First-principles data

Q: What does ωB97X-D3(BJ) give for gaseous MgPhCl⁺ (doublet, rearranged, cation of: chloro(phenyl)magnesium)?
A: The minimum Mg-C distance is 2.433 Å and the distance between Mg and Cl is 2.134 Å.